Task: estimate the HSE06 result for the (10-10) surface of Mg6Rh2Pd (P-3m1) (7.8 Å film).
Answer: workfunction 3.80 eV

Task: estimate the HSE06 result for BaRuP (P4/nmm) (remark: doubtful: it includes the strain energy of another functional's geometry).
Answer: formation enthalpy -1.02 eV per atom

Task: estimate the r2SCAN result for neutral interstitial Al in Al3N2As (P3m1, no. 156) (48-atom host supercell).
Answer: maximum host-atom displacement 2.212 angstrom

Task: estimate the LDA result for neutral antisite Sn on the Pt sublattice in NbSnPt2S8 (C2/m, no. 12) (24-atom host supercell) (remark: doubtful: the cells may differ in a second way, such as a distortion that only some of them made, so their differences needn't come from the stated change).
Answer: DOS within ~0.4 eV of EF 0.205 states/eV per atom

Q: What does r2SCAN give for neutral antisite Y on the In sublattice in YNi4In (F-43m, no. 216) (24-atom host supercell)?
A: The DOS within ~0.4 eV of EF is 0.732 states/eV per atom.

Task: estimate the PBEsol result for the (100) surface plane of Zr2Si (dizirconium silicide) (I4/mmm, no. 139) (7.7 Å thick film).
Answer: DOS within ~0.2 eV of EF 1.149 states/eV per atom

Task: estimate the MACE-MPA-0 (machine-learned potential) result for Rh4InSn6 (I-42m, no. 121).
Answer: shear modulus (VRH average) 44.08 GPa, E_VRH 116.3 GPa, C11 173.2 GPa, C12 68.61 GPa, C13 73.19 GPa and C33 192.7 GPa

Task: estimate the r2SCAN result for Sb-site P in FrMnSb (P4/nmm, no. 129) (site fraction 1/8).
Answer: substitution energy E_sub -0.21 eV

Q: What does HSE06 give for the Pt8Al (100) surface (I4/mmm, no. 139) (8.3 Å thick film)?
A: The workfunction is 5.21 eV.

Q: What does PBEsol give for MnPd4CuNi3 (Fmm2, no. 42)?
A: The mass density is 10.48 g/cm3, the mean distance to the closest neighbouring atom is 2.531 angstrom, the unit-cell parameter a is 3.727 angstrom, the b-axis length is 11.05 angstrom, the cell length c is 11.09 angstrom and the mean separation ⟨d⟩ between copper and its 12 closest neighbors is 2.614 angstrom.

Q: What does MACE-MPA-0 (machine-learned potential) give for TiV (P4/nmm, no. 129)?
A: The volume is 15.2 Å3/atom.

Task: estimate the optPBE-vdW result for SrRuP2O8 (C2/m, no. 12).
Answer: maximum local spin moment 1.398 μ_B

Q: What does HSE06 give for Pt substituting for Cu in Cu2CdGeTe4 (I-42m) (1 in 8) (remark: doubtful: it includes the strain energy of another functional's geometry)?
A: The substitution energy E_sub is 0.93 eV.

Task: estimate the r2SCAN result for HfTiNbN3 (P3m1, no. 156).
Answer: unit-cell parameter a 3.114 angstrom, cell length c 7.604 angstrom, mass density 9.396 g/cm3, mean distance to the closest neighbouring atom 2.176 angstrom and minimum nearest-neighbour distance 2.110 angstrom

Task: estimate the MS-B86bl result for a sheet of Sb6S4Te5 (C2/m) (1 layer).
Answer: electron affinity 4.52 eV

Q: What does r2SCAN give for Ni substituting for Pd (site 3 of 3) in Sr2Pd4Sn3As (P-4m2) (1 in 16)?
A: The DOS within ~0.4 eV of EF is 0.461 states/eV per atom.

Task: estimate the PBEsol result for neutral interstitial Se in LiHSe (lithium hydrogen selenide) (Cc, no. 9) (72-atom supercell, referenced to the pure elements).
Answer: ΔEf 0.69 eV

Q: What does HSEsol give for a neutral Ag-site vacancy (site 2 of 3) in Ba2Ag4InSn3 (P-4m2, no. 115) (30-atom host supercell)?
A: The DOS within ~0.4 eV of EF is 0.466 states/eV per atom.

Q: What does SevenNet-l3i5 (machine-learned potential) give for Co21NiPt2 (Immm)?
A: The volume is 11.3 Å3/atom.

Q: What does PET-MAD-S 1.6 (machine-learned potential) give for a neutral Sn-site vacancy (next to 6 Te) in Sn3Ge3STe5 (P1, no. 1) (24-atom supercell, referenced to the pure elements)?
A: The ΔEf is 0.43 eV.

Task: estimate the EAM (force field) result for Fe2Co3Pd3 (P3m1).
Answer: shear modulus (VRH average) 52.75 GPa, E_VRH 143.2 GPa, C11 248.9 GPa, C12 153.4 GPa, C13 109.2 GPa and C33 262.4 GPa

Task: estimate the SevenNet-0 (machine-learned potential) result for YSc2AlInN5 (C2/m).
Answer: formation enthalpy -1.25 eV per atom

Q: What does PBEsol give for In2GaAs2Sb (I-4m2, no. 119)?
A: The bulk modulus B0 is 53 GPa.

Task: estimate the MACE-MPA-0 (machine-learned potential) result for Sn-site Cd (site 1 of 2) in Mn2FeSn3 (Cmmm, no. 65) (site fraction 1/18).
Answer: substitution energy E_sub 0.98 eV